First-principles data

acetic acid adsorbed on α-cristobalite SiO2(101) with 4.9 Si-H per nm², coverage 0.61 per nm², intact
functional: ωB97M-V//r2SCAN+rVV10
remark: not checked against measurements; at best metastable, as a reacted form is lower in r2SCAN+rVV10
binding energy to the surface (negative if bound): -0.42 eV

2H-MoSe2 (space group P63/mmc) with Mn replacing 4.17% of the Mo atoms (6.7×10²⁰ cm⁻³), bulk layered crystal, periodic array of neutral dopants, at the undoped r2SCAN+rVV10 lattice, site symmetry mm2, no spin-orbit coupling
functional: LAK on r2SCAN+rVV10 geometries
remark: not checked against measurements; another form is close in energy, and other methods may prefer it
CBM shift upon doping, with host-core alignment: 0.016 eV
band-unfolding weight of the CBM state: 70 %
proportion of the CBM wavefunction residing on Mn: 0.6 %
CBM spin splitting (minority − majority): -0.070 eV

4H-SiC [P63mc], P on C's site next to a vacancy of Si, 4H polytype, charge -3, on the Si site with 4 C at 1.88 to 1.89 Å and the C site with 4 Si at 1.89 Å, atom: Si with 3 C at 1.88 to 1.91 Å and 1 P at 2.18 Å, 2.2 Å from the defect
functional: r2SCAN ΔSCF
remark: such values missed their lab check; the frozen core may make Si's shifts 10 to 20% too large
Si 2p XPS chemical shift vs. the equivalent site in the defect-free crystal: -1.39 eV
Si 2p core-level shift with respect to the site-averaged pristine bulk value: -1.37 eV
initial-state Si 2p binding-energy shift with respect to the corresponding site in the pristine crystal: -1.18 eV
final-state term of the Si 2p CLS (referenced to the equivalent site in the defect-free bulk): -0.21 eV

cuprite (Cu2O), Sc incorporated on the Cu sublattice
functional: r2SCAN with HSE06 band edges
remark: spin-orbit coupling matters here, and is left out; less sure for a partly filled d or f shell
double donor level (+/2+) above E_v: 1.51 eV
double donor level (+/2+) below E_c: 0.52 eV

product complex of the gas-phase abstraction Co(acac)2 + O → Co(CH3C(O)CHC(CH2)O)(acac) + OH, sextet; acac: acetylacetonate
functional: r2SCAN-D4//ωB97X-D3(BJ)
remark: not checked against measurements
H − H(separated reactants) at 298 K: -242.1 kJ/mol

reaction N2H4* → 2 NH2* on Ru(0001) precovered with 1.3 dmpd per nm², 1.59 nm² cell, dmpd: 2,4-dimethylpentadienyl
functional: rev-vdW-DF2
remark: this method missed its lab check on clean surfaces' barriers; any barrier to entering the layer is left out
energy of the activated complex relative to the reactant in the gas phase: -1.13 eV

aqueous cleavage of the Si-O bond of Si(OH)3-OC(O)CH3 (a cluster model of deposited SiO2) by HF2⁻, 3 further explicit waters, etchant at 1 mol/L, associative path
functional: r2SCAN-D4/SMD//B3LYP-D4
remark: this method missed its lab check
relative Gibbs energy of the pre-reactive complex (25 °C, separated reactants as zero): -1.4 kJ/mol
ΔG at 25 °C from the separated reactants to the first transition state (Si–F bond formation with hydrogen transfer): 19.2 kJ/mol
free energy of the adduct intermediate relative to the isolated reactants at 25 °C: -12.0 kJ/mol
Gibbs free energy of TS2 (Si–O bond cleavage with H transfer) relative to the separated reactants at 25 °C: -5.1 kJ/mol
relative Gibbs energy of the post-reaction complex (25 °C, separated reactants as zero): -35.3 kJ/mol

bare W(110) slab, Al atom (bonded to 3 C, and to 3 W of the surface) of intact adsorbed AlEt3, coverage 0.88 per nm²
functional: RPBE ΔSCF on r2SCAN+rVV10 geometries
remark: not checked against measurements; at best metastable, as a reacted form is lower
core-level Al 2p3/2 binding-energy shift (relative to Al bonded to 3 C in gaseous AlEt3, after adding the adsorbate-free surface's work function): -1.74 eV